| compound | symmetry | theory | me* [m₀] | lab value |
|---|---|---|---|---|
| GdTa7O19 | P-6c2 | r²SCAN | 2.80 | - |
| 6H-carborundum | P63mc | r²SCAN | 0.50 | electron mass = 0.61 m_e (6H) |
| Ba2SrSb2 | P21/c | r²SCAN+rVV10 | 0.84 | - |
| C10H8N2O2S | P-1 | r²SCAN+rVV10 | 8.00 | - |
| VSb(SeO3)4 | P21/c | r²SCAN | 7.30 | - |
| Cd2GeI6 | R-3m | r²SCAN+rVV10 | 0.54 | - |
| CaCr2F12 | P-1 | r²SCAN+U+rVV10 | 12.00 | - |
| monticellite (calcium magnesium orthosilicate) | - | r²SCAN | 0.48 | - |
| C4H2Cl2N2S | P21/c | r²SCAN+rVV10 | 7.70 | - |
| LiVO(PO4) | Pnma | r²SCAN+U | 2.40 | - |
| Tl2RuBr2F4 | P-1 | r²SCAN | 13.00 | - |
| Na2LaPuO6 | P21/c | r²SCAN | 13.00 | - |
| CdGeN2 (cadmium germanium nitride) | I-42d | r²SCAN | 0.15 | - |
| Cs2Rb4Zn2O5 | C2/m | r²SCAN | 0.41 | - |
| Ba2Nd2Cu2Ti2O11 | P4/mmm | r²SCAN | 1.00 | - |
| C22H18N4O2 | P-1 | r²SCAN+rVV10 | 3.30 | - |
| CsScInCl6 | P312 | r²SCAN+rVV10 | 12.00 | - |
| Lu2Ge2O7 (lutetium digermanate) | C2/m | r²SCAN | 0.42 | - |
| Rb2Li5B7O14 | Ama2 | r²SCAN | 0.62 | - |
| ZrGeTeSe3 | Cmc21 | r²SCAN+rVV10 | 0.42 | - |
| FePaGe2O8 | I-4m2 | r²SCAN+U | 25.00 | - |
| Ag2Hf(PO4)2 | P-3 | r²SCAN | 0.62 | - |
| LaPdCrO6 | P-31c | r²SCAN | 2.60 | - |
| Sr(N3)F | P21/m | r²SCAN | 1.40 | - |